First-principles data

a Bi3TeO9B(10-10) slab [P63, #173] (half a plane of O termination above half a plane of O and O) was studied in r²SCAN, where its surface energy equals 0.88 J/m².
Within HSE, a defect chalcopyrite Al2ZnTe4(100) slab (2 Te termination above ZnAl2, from the bulk band edges) is found to have an ionization energy of 6.35 eV.
Cd4Te3Se [R3m, #160] was studied in r2SCAN+rVV10, where its formation energy equals -0.56 eV per atom.
The (110) surface plane of strontium indium oxide Sr3InO [Pm-3m, #221] (1.5 Sr (out of 2 Sr) termination above SrInO) was studied in r2SCAN+rVV10, where its work function equals 2.88 eV.
An Al substitutional on Ge in calcium germanide Ca3Ge4 [P63/m, #176] (Wyckoff site 6h, x = 0.37, y = 0.06, z = 0.25) was studied in r2SCAN with HSE06 band edges, where its zero phonon line (hole capture at charge -1) equals 0.42 eV, its relaxation energy (hole capture at charge -1) equals 0.07 eV, its emission peak if radiative (hole capture at charge -1) equals 0.35 eV and its emission width at 300 K (hole capture at charge -1) equals 0.14 eV.
Within r2SCAN+rVV10 with HSE06 band edges, Sc vacancy in ScSiTe3 [P-31m] (remark: further charges may be stable) is found to have a zero phonon line (electron capture at charge 0) of 0.65 eV, a relaxation energy (electron capture at charge 0) of 0.45 eV, a mean phonon energy (electron capture at charge 0) of 16 meV and a classical barrier to nonradiative capture (electron capture at charge 0) of 0.02 eV.
Within r²SCAN, the dilute limit of As doping in calcium silver germanide CaAg2Ge2 [I4/mmm, #139] (remark: it replaces Ge; with a chemical potential of -0.09 eV for the replaced atom) is found to have a heat of solution from its element of -0.62 eV.
Within HSE, a randomly mixed alloy of GaTe1−xSex (x = 0.364) [P63/mmc, #194] is found to have a calculated band gap of 1.27 eV.
The (130) surface plane of magnesium tantalum nitride MgTa2N4 [Cmcm, #63] (N termination above Mg, from the bulk band edges) was studied in r²SCAN, where its electron affinity equals 4.08 eV.
Within r2SCAN with HSE06 band edges, the In vacancy in InSiO3 [P-31m, #162] is found to have a unpaired electrons (charge +2) of 1, a unpaired electrons (charge +1) of 0.00, a unpaired electrons (charge 0) of 1, a unpaired electrons (charge -1) of 0.00, a unpaired electrons (charge -2) of 1 and a unpaired electrons (charge -3) of 0.00.
Within r2SCAN+rVV10, SnGe2As3 [C2/m, #12] is found to have a calculated band gap of 0.25 eV.
The (10-2) surface of Y4Zr3O12 [P1] (ending in 3 O over 2 O, from the bulk band edges) was studied in r²SCAN, where its electron affinity equals 1.51 eV.
A randomly mixed alloy of CdxFe1−xSe (x = 0.938) [P63mc, #186] was studied in r2SCAN+rVV10, where its mixing energy equals 4.0 meV/atom, its interaction parameter equals 0.137 eV per shared site, its net spin moment equals 0.00 μB/atom, its density equals 5.57 g/cm³ and its volume above Vegard's law equals 0.1 %.
Within r²SCAN, the (10-11) surface plane of titanium niobium sulfide TiNb3S6 [P6322, #182] (S termination above S, Nb, S, S, Nb, S and Ti and, on the other side, S termination above Nb, S, Nb, S, S, Nb, S and Ti) is found to have a mean surface energy of 1.48 J/m² and a mean tensile surface stress averaged over directions of 1.2 N/m.
Within r2SCAN+rVV10 with HSE06 band edges, interstitial H in beta-GeSe2 [P21/c] is found to have a unpaired electrons (charge +1) of 0.00, a unpaired electrons (charge 0) of 1 and a unpaired electrons (charge -1) of 0.00.
Within r2SCAN with HSE06 band edges, a Ca antisite on the Ba site in BaCaC2O6 [P21/m, #11] is found to have an emission width at 300 K (hole capture at charge -2) of 1.10 eV.